Simulation summary

With DFT (PBEsol), we obtain for GdPd2Ga2Si (space group No. 65) an average DOS within approximately ±0.4 eV of the Fermi level of 0.416 states/eV per atom, a spin polarization near the Fermi level of -30.34 %, a Voigt–Reuss–Hill shear modulus of 63.54 GPa, an E_VRH of 164.1 GPa, a Γ-point frequency of the computational cell's topmost phonon branch of 345.3 1/cm and a maximum local spin moment of 6.975 μ_B.

With DFT (PBEsol), we obtain for a magnesium dopant on an iron site (MgFe) in L12 Fe3Ga (space group No. 221) (1 in 24) an average DOS within approximately ±0.4 eV of the Fermi level of 0.665 states/eV per atom, a spin polarization near the Fermi level of -27.79 %, a total spin magnetic moment of the cell of 51.56 μ_B and a maximum local spin moment of 2.368 μ_B.

Calculations on a lead dopant on a tin site (PbSn) (next to 6 Nb and 6 Sn) in TiNbCSn (space group No. 187) (1 in 8) with BEEF-vdW yield an average DOS within approximately ±0.4 eV of the Fermi level of 0.568 states/eV per atom.

With rev-vdW-DF2, we obtain for Nb4WSe10 (space group No. 8) an average DOS within approximately ±0.4 eV of the Fermi level of 0.616 states/eV per atom.

Calculations on TlIrCrO6 (space group No. 149) with DFT-LDA yield an average DOS within approximately ±0.4 eV of the Fermi level of 0.631 states/eV per atom, a spin polarization near the Fermi level of 24.34 % and a maximum local spin moment of 1.147 μ_B.

With DFT-LDA, we obtain for a neutral silver-on-aluminum antisite defect (AgAl) in YAuAgAl (space group No. 216) (32-atom cell) an average DOS within approximately ±0.4 eV of the Fermi level of 0.423 states/eV per atom.

Calculations on a lead dopant on an aluminum site (PbAl) (next to 7 Al, 3 Ir and 1 Ti) in TiIr2Al8 (space group No. 71) (6.25% Pb) with DFT (PBEsol) (remark: doubtful: the average over energy may be far from the value at the Fermi level itself, and can even change the other way) yield an average DOS within approximately ±0.4 eV of the Fermi level of 0.264 states/eV per atom.

With r2SCAN meta-GGA, we obtain for Bi substituting for Ge (next to 5 Ge, 2 Mo and 3 W) in WMo4Ge10 (space group Fmmm) (1 in 30) an average DOS within approximately ±0.4 eV of the Fermi level of 0.223 states/eV per atom.

Calculations on a neutral manganese-on-tantalum antisite defect (MnTa) in Ta3Mn (space group No. 223) (32-atom cell) with HSE12s (remark: doubtful: the cells may be in different spin or electronic states, so their differences needn't come from the stated change) yield an average DOS within approximately ±0.4 eV of the Fermi level of 0.698 states/eV per atom.

Calculations on Ru5Rh7 (space group No. 10) with MS1 yield an average DOS within approximately ±0.4 eV of the Fermi level of 0.972 states/eV per atom.

Calculations on Mn4Rh3AuSb4 (space group No. 215) with LAK yield an average DOS within approximately ±0.4 eV of the Fermi level of 0.458 states/eV per atom, a spin polarization near the Fermi level of 16.40 %, a maximum local spin moment of 4.148 μ_B and a mixing energy relative to MnRhSb and MnAuSb in the F-43m structure of -25.2 meV atom⁻¹.

Calculations on a lanthanum dopant on a barium site (LaBa) (13-fold site) in Ba5GaSi2 (space group No. 69) (1 in 20) with MS0 yield an average DOS within approximately ±0.4 eV of the Fermi level of 0.768 states/eV per atom.

Calculations on a zinc dopant on an aluminum site (ZnAl) in TiRhCuAl (space group No. 216) (1 in 8) with r2SCAN meta-GGA yield an average DOS within approximately ±0.4 eV of the Fermi level of 0.671 states/eV per atom.

With DFT-LDA, we obtain for Fe7PtNi6 (space group P4/mmm) an average DOS within approximately ±0.4 eV of the Fermi level of 1.022 states/eV per atom, a spin polarization near the Fermi level of -9.56 % and a maximum local spin moment of 2.404 μ_B.

With OFR2, we obtain for a neutral germanium-on-indium antisite defect (GeIn) (site 2 of 2) in In2SnGeTe4 (space group No. 10) (32-atom cell) an average DOS within approximately ±0.4 eV of the Fermi level of 0.382 states/eV per atom.

With DFT (PBEsol), we obtain for Pd4Si (space group Fdd2) an average DOS within approximately ±0.4 eV of the Fermi level of 0.497 states/eV per atom.

With BEEF-vdW, we obtain for Ru2NiAgAl6 (space group No. 5) an average DOS within approximately ±0.4 eV of the Fermi level of 0.219 states/eV per atom.

With r2SCAN meta-GGA, we obtain for a phosphorus dopant on an arsenic site (PAs) in BaRh2SnAs (space group No. 107) (1 in 5) an average DOS within approximately ±0.4 eV of the Fermi level of 0.460 states/eV per atom.

Calculations on ordered Si0.5Sn0.5 (space group No. 119) with HSE06 hybrid DFT yield an average DOS within approximately ±0.4 eV of the Fermi level of 0.037 states/eV per atom.

With DFT-LDA, we obtain for WAs2 (space group C2/m) an average DOS within approximately ±0.4 eV of the Fermi level of 0.409 states/eV per atom.

With SOGGA, we obtain for TaNi9Zn2 (space group No. 123) an average DOS within approximately ±0.4 eV of the Fermi level of 0.988 states/eV per atom, a spin polarization near the Fermi level of -27.66 % and a maximum local spin moment of 0.389 μ_B.

With WC, we obtain for a platinum dopant on an iridium site (PtIr) (next to 6 Al, 2 Ir and 3 Ta) in TaIrAl (space group No. 189) (1 in 9) an average DOS within approximately ±0.4 eV of the Fermi level of 0.452 states/eV per atom.

Calculations on Ti2V2ZnAlC2 (space group No. 44) with HSE06 hybrid DFT yield an average DOS within approximately ±0.4 eV of the Fermi level of 0.351 states/eV per atom.

With HSEsol, we obtain for Zr8CN7 (space group No. 123) an average DOS within approximately ±0.4 eV of the Fermi level of 0.257 states/eV per atom.

Calculations on Se substituting for Te in ScPd5Te (space group P4/mmm) (1 in 4) with MS-PBEl yield an average DOS within approximately ±0.4 eV of the Fermi level of 0.372 states/eV per atom.

Calculations on TaNb3C2 (space group Pmc21) with DFT (PBEsol) yield an average DOS within approximately ±0.4 eV of the Fermi level of 0.421 states/eV per atom, a Voigt–Reuss–Hill shear modulus of 131.9 GPa, an E_VRH of 336.3 GPa, a Γ-point frequency of the computational cell's topmost phonon branch of 682.5 1/cm, a mixing energy relative to Nb2C and Ta2C in the Pnma structure of 4.478 meV atom⁻¹ and a Hill-averaged Poisson ratio of 0.275.

With SCAN+rVV10, we obtain for YMnC2 (space group No. 194) an average DOS within approximately ±0.4 eV of the Fermi level of 0.335 states/eV per atom, a spin polarization near the Fermi level of 17.25 % and a maximum local spin moment of 2.802 μ_B.

Calculations on a neutral iridium-on-zinc antisite defect (IrZn) (14-fold site) in Y5IrZn4 (space group No. 123) (40-atom cell) with DFT (PBEsol) yield an average DOS within approximately ±0.4 eV of the Fermi level of 0.712 states/eV per atom.

Calculations on an antimony dopant on a selenium site (SbSe) in a sheet of NbWS3Se (1 in 6) with HSEsol+SOC yield an average DOS within approximately ±0.4 eV of the Fermi level of 0.285 states/eV per atom.

With WC, we obtain for a nickel dopant on a cobalt site (NiCo) in SrCo2Al9 (space group No. 191) (1 in 4) an average DOS within approximately ±0.4 eV of the Fermi level of 0.236 states/eV per atom.

Calculations on a silicon dopant on a phosphorus site (SiP) in FrGaP (space group No. 71) (25% Si) with DFT (PBEsol) yield an average DOS within approximately ±0.4 eV of the Fermi level of 0.311 states/eV per atom.

Calculations on MoSi2-type Ti2Pd (space group I4/mmm) with DFT (PBEsol) yield an average DOS within approximately ±0.4 eV of the Fermi level of 0.765 states/eV per atom.